| Formula | Space group | System | Functional | Remark | ΔE_sub [eV] |
|---|---|---|---|---|---|
| MgGeP2 | No. 122 | Sn substituting for P (SnP), substituted fraction x = 1/16 | BLYP | doubtful: it includes the strain energy of another functional's geometry | 1.89 |
| HfWSi | No. 62 | Ru substituting for Hf (RuHf), substituted fraction x = 1/8 | r2SCAN | - | 2.33 |
| La2Au4AgGa3 | No. 21 | In substituting for Au (InAu) (site 2 of 3), substituted fraction x = 1/12 | r2SCAN | - | 0.27 |
| Rh7Pt | Fm-3m | Ni substituting for Pt, 1 in 4 | r2SCAN | - | 0.41 |